Within LDA on r2SCAN+rVV10 geometries, a free-standing (100) slab of monoclinic (P21/c) ZrO2 with 8 cation layers (bare) (remark: not checked against measurements) is found to have a surface energy σ (mean of both faces) of 1.8 J m-2, an E_rel (reference: bulk monoclinic P21/c) of 393.3 meV per cation and an absolute vacuum-level difference between the two surfaces of 0.00 eV.
Within LDA on r2SCAN+rVV10 geometries, a free-standing (101) film of 6 cation layers cut from polar orthorhombic (Pca21) HfO2 (polar axis c, with 1 × (F⁻ added on the positive face and O replaced by F on the negative face) per 36 Å² cell) (remark: not checked against measurements) is found to have a surface energy σ (mean of both faces, relative to the crystal and free HF and H2O at 0 K) of 1.3 J m-2, a ΔE vs. bulk m-phase (P21/c) and free HF and H2O at 0 K of 523.2 meV per cation, an E(parent bulk) − E(monoclinic P21/c bulk) of 48.6 meV per cation, an energy change relative to the clean slab per surface charge pair added, with HF uptake and H2O release (negative if favourable) of -4.272 eV and an E_vac at the face with positive polarisation charge referenced to E_vac at the face with negative polarisation charge of -0.40 eV.
Within LDA on r2SCAN+rVV10 geometries, a polar o-phase (Pca21) Hf0.5Zr0.5O2 (011) film with 8 layers of metal ions and vacuum on both sides (polar axis c, Hf and Zr in alternate planes, at +3% biaxial strain, with 1 × (OH⁻ added on the positive face and H⁺ added on the negative face) per 40 Å² cell) (remark: not checked against measurements) is found to have a surface energy σ (mean of both faces, relative to the equally strained crystal and free H2O at 0 K) of 1.3 J m-2, an energy relative to the bulk monoclinic (P21/c) phase without strain and free H2O at 0 K of 538.8 meV per cation and a parent-crystal energy at the film's strain, referenced to the bulk monoclinic P21/c phase at zero strain of 147.6 meV per cation.
Within r2SCAN on r2SCAN+rVV10 geometries, free-standing TiO2 in the rutile structure (P42/mnm, (100) slab, thickness = 6 cation layers) (2×2 cell, with 2 × (O added as a peroxide) on each face per 54 Å² cell) (remark: not checked against measurements) is found to have a surface energy σ (mean of both faces, relative to the crystal and free O2 at 0 K) of 1.2 J m-2, a ΔE per O added as peroxide (from bare film + O2, ΔE < 0 favourable) of 0.432 eV and an absolute vacuum-level difference between the two surfaces of 0.02 eV.